Computed values

According to DFT (PBEsol), orthorhombic ScCoC$_{2}$ [Amm2, no. 38] has a θ$_{D}$^el of 688.3 K.